formula	space group	method	remark	energy of mixing ΔE_mix (reference states: ZrSnO4 and ZrGeO4, both in space group Cmmm) [meV/atom]
Zr2SnGeO8	Immm	SCAN	doubtful: it includes the strain energy of another functional's geometry	3.908